Calculated properties

* MoVSe2Te2 in Pm, no. 6: v2-sregTM net moment 0.13 μB/atom
* VPt7 in I4/mmm, no. 139, (100) face, 7.8 Å slab: HSE06 net moment 0.03 μB/atom